First-principles data

Formula & Space group & Functional & Remark & Result & lab value \\
\hline
Tm2S3 (dithulium trisulfide) & P2/m & GW (G0W0 from r2SCAN) & 4f levels left out & calculated bandgap 2.82 eV & Tm2S3 (cubic): band gap 2.43 eV \\
B1 Ca2 F1 O3 & Pnma & DFT-r2SCAN & - & modulus of rigidity 41 GPa; modulus of elasticity 106 GPa & - \\
Fe5Sn intermetallic & Cmmm & DFT-r2SCAN & - & cell volume per atom 13.2 Å³/atom & - \\
Al1 O10 Ru2 Sr2 V1 & C2 & DFT-HSE06 & - & calculated direct gap Eg^dir 1.78 eV & - \\
La1 O5 Ru1 Si1 & C2/c & r2SCAN+rVV10 & - & ΔEf -2.69 eV per atom & - \\
Cu3FeSc3RhO9 & P3m1 & r2SCAN+U, by a search for non-collinear orders & - & net magnetic moment (non-collinear calculation) 0.00 μB per formula unit & - \\
lanthanum niobium sulfide (La3NbS5) & P6_3/mcm & r2SCAN+rVV10 & - & largest local moment 1.13 Bohr magnetons; μ0M 0.00 T; Fermi-level spin polarization magnitude 0.00 %; energetic preference for ferromagnetism over the lowest-lying alternative ordering -24 meV per magnetic atom & - \\
titanium ruthenium oxide (Ti2RuO6) & P4_2/mnm & r2SCAN+U & - & ρ 5.12 g/cm3; ΔE vs. competing phases 54 meV atom⁻¹ & - \\